Calculated properties

CaRh2Y [P4/mmm]
functional: r²SCAN+rVV10
magnetization M: 0.00 Bohr magnetons per atom

GdSn2 [Cmcm]
functional: r²SCAN
magnetization M: 0.00 Bohr magnetons per atom

Sm2Pt3Ge5 [Ibam]
functional: r²SCAN
remark: 4f moments left out
magnetization M: 0.00 Bohr magnetons per atom

Ni2Y3Zn9 [Immm]
functional: r²SCAN
magnetization M: 0.00 Bohr magnetons per atom

Ba2CdTe3 [Pnma]
functional: r²SCANh
magnetization M: 0.00 Bohr magnetons per atom

Ag2BeGeSe4 [I-42m]
functional: r²SCAN+rVV10
magnetization M: 0.00 Bohr magnetons per atom

GaS4Sc5 [I4/m]
functional: r²SCAN
magnetization M: 0.00 Bohr magnetons per atom

Ge4Hf5 [Pnma]
functional: revTPSS
magnetization M: 0.00 Bohr magnetons per atom